{"compound": "vacant Ga site near the interface of Al2O3 on a GaAs(001) substrate with Ga termination", "system": "distance into GaAs from interface 1 of 0.1 Å, interface 1 being the upper (001) face of GaAs with cation termination, against Al2O3, neighbours 2 As + 3 O", "method": "HSE06", "remark": "one site in one model; a metastable level; includes a wider rearrangement of the stack; not converged with the cell's size; this method missed its lab check; includes rebonding", "vertical CTL from q = -1 to q = -2 with respect to the GaAs VBM [eV]": 1.63, "relaxation energy after the vertical transition from charge -1 to -2 [eV]": 0.76, "vertical CTL from q = -2 to q = -1 with respect to the GaAs VBM [eV]": -0.11, "relaxation energy after the vertical transition from charge -2 to -1 [eV]": 0.98, "ΔQ (-1/-2) [amu^½ Å]": 25.9}
{"compound": "InP(110) slab, initially bare, with I surface coverage of 8.2 atoms per square nanometre", "system": "reaction 1/2 I2(g) → I(surface), surface unit cell of 1.47 nm²", "method": "HSE06//r²SCAN+rVV10", "remark": "r2SCAN+rVV10 missed its lab check on metals; a rebuilt layer, which a real surface needn't reach", "cumulative average reaction energy up to this coverage, starting from zero [eV]": -0.95, "mean energy change of the reaction on going from 5.4 nm⁻² to this coverage [eV]": -0.63}
{"compound": "monoclinic zirconium dioxide", "system": "Ti_Zr-Mg_Zr associate, charge -1, spin 1/2, about C1 symmetry, nucleus: Ti with 7 O at 1.78 to 2.51 Å, part of the defect, 4.22 Å from the atom with the most spin", "method": "PBEsol on HSE06 geometries", "remark": "transition-metal guests' couplings missed their lab check; this charge is never the stable one", "isotropic hyperfine parameter a for ⁴⁷Ti [MHz]": 0.01, "axial component of the ⁴⁷Ti hyperfine tensor, (A∥ − a_iso)/2 [MHz]": -0.03}
{"compound": "HfO2/SiO2 on Si(001)", "system": "O vacancy (charge +2; 4.5 Å into the amorphous HfO2 from the SiO2/HfO2 interface nearest the channel's upper face; nearest its centre are O at 1.8 Å, O at 2.0 Å and O at 2.1 Å) in a stack", "method": "PBEsol on HSE06 geometries", "remark": "atoms' shifts narrowly missed their lab check; one small model of the interface; includes a wider rearrangement of the stack", "defect-induced O 1s BE shift in the initial-state approximation (one atom, 1.8 Å from the defect center) [eV]": 0.02, "defect-induced O 1s BE shift in the initial-state approximation (one atom, 2.0 Å from the defect center) [eV]": -0.54, "defect-induced O 1s BE shift in the initial-state approximation (one atom, 2.1 Å from the defect center) [eV]": -0.09, "defect-induced Hf 4f BE shift in the initial-state approximation (one atom, 2.2 Å from the defect center) [eV]": -0.15, "defect-induced Hf 4f BE shift in the initial-state approximation (one atom, 2.3 Å from the defect center) [eV]": -0.42, "defect-induced Hf 4f BE shift in the initial-state approximation (one atom, 2.5 Å from the defect center) [eV]": -0.26}
{"compound": "amorphous oxide of In and Ga in the atomic ratio 2:1", "system": "O atom (bonded to 3 In and 1 Ga at 2.08 to 2.27 Å), defect-free quenched configuration #6", "method": "LAK on r²SCAN geometries", "remark": "such values missed their lab check; a learned potential made the glass", "¹⁷O NMR quadrupolar coupling parameter C_Q [MHz]": 2.13}
{"compound": "clean Co(0001)", "system": "surface Co atom (bonded to 9 Co, and to N and 2 Si of the adsorbate; level with the adsorbate-free surface's top heavy atom) beside intact adsorbed trisilylamine, at a coverage of 1.19/nm²", "method": "PBEsol ΔSCF on r²SCAN+rVV10 geometries", "remark": "its lab check passed, but had no case like this; its calibration, in a metal, may not carry over; at best metastable, as a reacted form is lower; about the mean of a spin-split line", "EB(Co 2p3/2) (EF = 0, calibrated to one experimental line) [eV]": 778.26}
{"compound": "MgO (magnesia)", "space_group": "Fm-3m, #225", "system": "Li_Mg-B_Mg associate, charge +1, spin 1/2, about Cs symmetry, nucleus: Mg with 6 O at 2.04 to 2.14 Å, 2.14 Å from the atom with the most spin, mean of 2 alike", "method": "r²SCAN on HSE06 geometries", "remark": "HSE06, which gave the structure, may spread the hole too far", "²⁵Mg nuclear quadrupole coupling constant [MHz]": 1.96, "atomic spin population (Voronoi partitioning) [electrons]": -0.005}
{"compound": "wurtzite AlN", "space_group": "P63mc", "system": "Ca on Al's site next to interstitial H, in its lowest form at each charge", "method": "HSE06", "remark": "not checked against measurements", "ε(+1/0) − Ev [eV]": 0.50, "pressure coefficient of ε(+1/0) − EV [meV/GPa]": -1, "d[EC − ε(+1/0)]/dP [meV/GPa]": 45}
{"compound": "Al(C2H5)3* → Al(C2H5)2* + C2H5* on the (110) face of RhAl, Al/Rh-terminated, with 3.0 PF3 nm⁻² preadsorbed", "system": "1.01 nm² surface supercell", "method": "harmonic transition-state theory on rev-vdW-DF2", "remark": "this method missed its lab check on clean surfaces' barriers; the layer rearranges into a higher form than its reference, and a lower one may exist; may be too fast, as any rise to the separated fragments isn't counted", "common logarithm of the reaction probability per surface collision from the gas phase at 300 °C, layer blocking not included": -1.1}
{"compound": "gas-phase dissociative electron attachment e⁻ + La(NMe2)2(OH) → La(NMe2)(OH) + NMe2⁻", "method": "ωB97M-V//ωB97X-D3(BJ)", "remark": "not checked against measurements", "thermodynamic threshold (T = 0 K) [eV]": 2.94}
{"compound": "SnSSe (S-Sn-Se from the bottom) on PtSe2 bilayer in AbC AbC stacking", "system": "registry given bottom first, anions in caps, strained to a shared lattice constant a", "method": "rev-vdW-DF2", "remark": "not checked against measurements", "valence band maximum with respect to the top-surface vacuum level [eV]": -5.432, "conduction band edge Ec relative to the vacuum level on the upper side [eV]": -5.236}
{"compound": "hydroxylated monoclinic HfO2(-111), with 2.3 terminal OH and 2.3 bridging OH per nm²", "system": "surface Hf atom (bonded to 7 O, and to Br of the adsorbate; 2.2 Å below the adsorbate-free surface's top heavy atom; one of 2 alike) beside intact adsorbed SiBr4, coverage 0.76 per nm²", "method": "PBEsol ΔSCF on r²SCAN+rVV10 geometries", "remark": "its lab check passed, but had no case like this; partly dissociated, with a bond stretched by over 18%; its calibration, in a metal, may not carry over; at best metastable, as a reacted form is lower; less sure for a transition metal in a compound", "Hf 4f7/2 BE (vs. E_vac of the adsorbate-free surface, one-point calibration to experiment) [eV]": 21.09}
{"compound": "amorphous oxide of Ga and Zn in the atomic ratio 5:1", "system": "Ga atom (bonded to 4 O; 2.09 Å from the defect) at an O vacancy with one H 4.0 Å away (charge +1; as H on metal; the missing O was bonded to 3 Ga; the metals nearest to the vacant site are Ga at 1.7 Å, Ga at 2.1 Å, Ga at 2.4 Å, Ga at 3.0 Å and Ga at 3.4 Å)", "method": "HSE06 on r²SCAN geometries", "remark": "such values missed their lab check; a learned potential made the glass; includes a lasting rearrangement of the glass", "⁷¹Ga C_Q [MHz]": 17.5}
{"compound": "amorphous Ga-Zn oxide (Ga:Zn = 1:1)", "system": "O atom (bonded to 4 Zn; 2.88 Å from the defect) at an O vacancy holding one H (charge -1; as H on metal; the missing O was bonded to 2 Ga and 2 Zn; nearest metals Ga at 1.1 Å, Ga at 1.7 Å, Zn at 2.3 Å, Zn at 2.4 Å and Zn at 3.5 Å)", "method": "r2SCAN", "remark": "not checked against measurements; a learned potential made the glass; metals trap two of the electrons; without the cell's charged background, about 0.2 eV higher per unit of positive charge; with the core hole its sign may differ", "initial-state O 1s core-level binding energy shift relative to the O average in the defect-free film [eV]": -0.12, "initial-state O 1s core-level binding energy shift relative to the same atom in the defect-free structure [eV]": 0.27}
{"compound": "the reaction SiCl2I2* → SiCl2I* + I* on Si-terminated Mo5Si3(110)", "method": "rev-vdW-DF2", "remark": "this method missed its lab check; DFT didn't follow the whole path", "forward activation barrier from the adsorbed reactant [eV]": 0.14, "transition-state energy relative to the gas-phase reactant [eV]": -0.64}
{"compound": "tetragonal P4mm BaTiO3(001) ferroelectric capacitor with Pt(001) electrodes under short-circuit boundary conditions", "system": "17-cation-plane film, BaO-ended, fcc Pt epitaxially strained to the film, abrupt interfaces, one polar domain, outermost cation layer at the top interface 100 % Pb, negative bound charge at the top interface", "method": "PBEsol with a finer k-mesh on r²SCAN+rVV10 geometries", "remark": "the same calculation in HSE06 missed its lab check", "electron Schottky barrier height with polarization pointing away from the interface [eV]": 0.71, "conduction-band offset from the electrode Fermi level (P toward the interface) [eV]": 0.97, "hole barrier height for polarization directed away from the interface [eV]": 1.12, "Φp (P pointing toward the interface) [eV]": 0.86}
{"compound": "amorphous In-Ga-Zn oxide (In:Ga:Zn = 2:3:1)", "system": "Ga atom (bonded to 5 O at 1.83 to 2.04 Å), defect-free, quenched sample 5", "method": "LAK on r²SCAN geometries", "remark": "such values missed their lab check; a learned potential made the glass", "⁷¹Ga C_Q [MHz]": -13.3}
{"compound": "HfO2/SiO2 on strained Si0.75Ge0.25(001) with the in-plane lattice constant of Si", "system": "added O atom (bonded to 1 H at 0.96 Å and 1 Si at 1.66 Å with an angle of 117°; 0.8 Å into the amorphous SiO2 from the Si0.75Ge0.25/SiO2 interface at the channel's lower face) at a Si dangling bond (backed by two Ge and one Si) with added OH (charge 0; 0.3 Å into the amorphous SiO2 from the Si0.75Ge0.25/SiO2 interface at the channel's lower face) in a stack", "method": "PBEsol ΔSCF on HSE06 geometries", "remark": "atoms' shifts narrowly missed their lab check; one small model of the interface; the alloy is an ordered stand-in", "ΔBE of O 1s (reference: mean line inside the a-SiO2 on top of the channel, defect absent) [eV]": -0.27, "initial-state component of the O 1s BE shift with respect to the mean line in the undefected amorphous SiO2 on the channel's upper face [eV]": 0.22, "screening contribution to the O 1s CLS vs. the mean line in defect-free amorphous SiO2 on the upper face of the channel [eV]": -0.49}
{"compound": "CaMgSi2O6 (amorphous)", "system": "reaction Ca-O + HF → Ca-F + H-O of one molecule with one Ca-O bond, calcium–oxygen bond of 2.43 Å taken as representative, attacked calcium with 7 O neighbours, leaving oxygen bonded to 1 Si and 3 Ca at 105°, 110° and 117° to the bond, before any molecule is present", "method": "r²SCAN+rVV10", "remark": "a learned potential made the glass", "QTAIM charge of the attacked Ca center [e]": 1.64, "leaving O Bader charge [e]": -1.60}
{"compound": "Mg_6 cluster on a 1T-PtSe2 monolayer", "system": "non-reacted adsorption configuration", "method": "PBEsol", "remark": "the same calculation in r2SCAN+rVV10 missed its lab check; a larger cell may hold a lower, longer shape; rests on an intact structure that is metastable against reacting with the surface; the flat form isn't level", "flat-lying to heaped or upright conversion energy [eV]": -0.27}
{"compound": "alpha-germanium monoselenide", "system": "Cl_Se", "method": "DD-RSH-CAM", "remark": "a charge may not be stable; this method missed its lab check", "Ec − ε(+1/-1) [eV]": 0.06}
{"compound": "O vacancy with 2 N in place of 2 O beside it near the interface of Al2SiO5 on GaN(0001)", "system": "GaN(0001)/a-Al2SiO5, Ga face, interface 1, distance 0.8 Å into a-Al2SiO5", "method": "HSE06", "remark": "one site in one model; its depth differs with its charge; this method missed its lab check", "isotropic Ga-69 hyperfine coupling constant of the atom with the largest spin density, charge state -1 [MHz]": 2642.8}
{"compound": "CFO on Ir(100)", "method": "optB88-vdW//rev-vdW-DF2", "remark": "the same calculation in rev-vdW-DF2 missed its lab check", "ΔE_form (ref. H2O(g), CH4(g), HF(g), H2(g)) [eV]": 1.17}
{"compound": "otherwise H-passivated (111) surface of Si", "system": "band of the Si-H stretch of SiH bonded to three Si (one mode per cell) beside the reacting site before the step SiH2Cl2(g) → SiH2Cl* + Cl* (at two neighbouring top atoms (bare Si and bare Si)), 1.2 nm² supercell", "method": "PBEsol", "remark": "not checked against measurements", "infrared intensity per cell for polarization perpendicular to the surface [km/mol]": 10}